[r²SCAN+SOC] Br6Li2U (space group C2/m, no. 12): net spin moment = 0.21 μB per atom
[r²SCAN+rVV10] Co2Fe5NiPt2 (space group P4mm, no. 99): net spin moment = 2.08 μB per atom
[TASK] CoFePd2 (space group I4/mmm, no. 139): net spin moment = 1.50 μB per atom
[PBEsol] RbSe2Ti (0 0 1) (space group C2/c, no. 15), 11.0 Å thin film: net spin moment = 0.25 μB per atom
[PBEsol] Co12Ni3Pd (space group P-6m2, no. 187): net spin moment = 1.35 μB per atom
[r²SCAN] Zr3Fe2Ir (space group P4/mmm), (110) surface, 4.5 Å film (remark: doubtful): net spin moment = 0.36 μB per atom
[r²SCAN] BFe6Ge2 (space group P-62m, no. 189): net spin moment = 1.53 μB per atom
[PBEsol+SOC] Mg4NiO5 (1 0 0) (space group C2/m, no. 12), 4.3 Å thin film (remark: doubtful): net spin moment = 0.10 μB per atom
[PBEsol] FePdSi2Y (1 0 0) (space group I-4m2, no. 119), 5.9 Å thin film (remark: doubtful): net spin moment = 0.11 μB per atom
[HSE06] MnN3Zn2 (1 0 0) (space group Cmc2_1, no. 36), 4.7 Å thin film (remark: not the ground state): net spin moment = 0.33 μB per atom
[rMS-RPBEl] AlCrMnTi (1 1 0) (space group F-43m, no. 216), 8.4 Å thin film (remark: doubtful): net spin moment = 1.18 μB per atom
[PBEsol] AgGd2Zn (space group P4/mmm, no. 123): net spin moment = 3.66 μB per atom
[HSE06] Co4In5Ni (1 1 0) (space group P4/mmm, no. 123), 6.5 Å thin film: net spin moment = 0.72 μB per atom
[r²SCAN] FeNb2O6 (0 0 1) (space group C2/m, no. 12), 11.9 Å thin film: net spin moment = 0.44 μB per atom
[HISS] LaPdMnGe2 (space group I-4m2), (100) surface, 6.4 Å film: net spin moment = 0.86 μB per atom
[PBEsol+SOC] Co2InTa (space group Fm-3m, no. 225): net spin moment = 0.49 μB per atom